DFT results

hexagonal V$_2$AlC (vanadium aluminum carbide) (P6$_3$/mmc), Mn-for-Al substitution by optB86b-vdW on r²SCAN geometries => local magnetic moment on Mn 2.92 μB
tetragonal intermetallic CuAl$_2$ (I4/mcm), substitutional Mn-Mn pair on Cu sites, θ-type cell of 96 sites, r = 4.84 Å (site-to-site 4.79 Å), 1 common host neighbour, ↑↓ moments by r²SCAN (remark: the functionals find different magnetic states) => local magnetic moment on Mn 2.80 μB
hexagonal Ti$_2$AlN (titanium aluminum nitride) (P6$_3$/mmc), Mn-for-Ti substitution by RPBE on r²SCAN geometries => local magnetic moment on Mn 2.75 μB
Mo (Im-3m), Mn-H pair (Mn on Mo's site and interstitial H), 108-site supercell, 2.80 Å apart, sharing 2 host neighbours, H beside 4 Mo by r²SCAN (remark: the functionals find different magnetic states; this functional magnetizes the host in some of these cells, perhaps spuriously) => local magnetic moment on Mn 3.51 μB, local magnetic moment on H 0.00 μB